Calculated properties

crystal & symmetry & case & method & ¹¹⁵In nuclear quadrupole coupling constant [MHz] & N↑ − N↓ in the atom's Voronoi cell [electrons] \\
\hline
bixbyite In2O3 & Ia-3 & F on O's site next to Mg on In's site, charge +1, spin 1/2, on the In site with 6 O at a mean 2.18 Å, about C1 symmetry, nucleus: In with 6 O at 2.14 to 2.19 Å, 2.19 Å from the atom with the most spin & r2SCAN on HSE06 geometries & -86.9 & -0.009 \\
IGZO & P2/m & Sn dopant on an In site paired with a vacancy on the In sublattice, Ga and Zn ordered in rows, charge -1, spin 1/2, on the In site with 6 O at a mean 2.19 Å and the In site with 6 O at a mean 2.19 Å, about C1 symmetry, nucleus: In with 6 O at 2.09 to 2.27 Å, 2.23 Å from the atom with the most spin & PBEsol on HSE06 geometries & 135 & -0.004 \\